DFT results

1. Sr$_{2}$NbTiO$_{6}$ in P4/mmm, tetragonal: DFT (PBEsol) lowest optical phonon at the zone centre (negative if imaginary) 87.01 cm⁻¹
2. CsRbLi$_{4}$Cl$_{6}$ in C2/m, monoclinic: DFT (PBE) hole mass (harmonic mean over directions) 1.249 m_e